{"formula": "CuSe2Cl", "sg": "P21/c", "case": "2D slab, 3 layers", "xc": "HISS+SOC", "calculated smallest direct gap [eV]": 2.050, "hole mass (harmonic mean over directions) [m_e]": 1.372, "experiment": "bulk CuSe2Cl (P21/c): optical gap = 1.6 eV (single crystal, 298 K, spectral reflectance)"}